Within r²SCAN, TiTa₂InB₄ [Pmmm] is found to have a formation energy of -0.6 eV/atom. When WN (δ, WC-type, P-6m2) is measured, the formation enthalpy is -24.5 kJ/mol (298 K). Within r²SCAN, NbO-type WN is found to have a formation energy of -0.5 eV/atom. Within r2SCAN+rVV10, TlGa3O6 [Pna21] is found to have a formation energy of -1.8 eV/atom. Nb₂CoIr₂ [Cmmm] was studied in r²SCAN, where its formation energy equals -0.4 eV/atom. pyrochlore Bi₂Ir₂O₇ was studied in r²SCAN, where its formation energy equals -1.1 eV/atom. Within r²SCAN, W9Re [R-3m] is found to have a formation energy of 0.0 eV/atom. Within r²SCAN, V₅Ni₄P₄ [I4/m] is found to have a formation energy of -0.8 eV/atom. Within GGA-PBEsol, PdHf₃O₈ [P2] is found to have a formation energy of -2.7 eV/atom. Within GGA-PBEsol, Ni₄Be₂Zn [I4mm] is found to have a formation energy of -0.4 eV/atom. Within r²SCAN, ScTaNi₂Al₂ [Cmc2₁] is found to have a formation energy of -0.5 eV/atom. Within r²SCAN, W2ReC3 [P-6m2] is found to have a formation energy of -0.1 eV/atom. Within r²SCAN, BiGaGe6O16 [P-1] is found to have a formation energy of -1.7 eV/atom.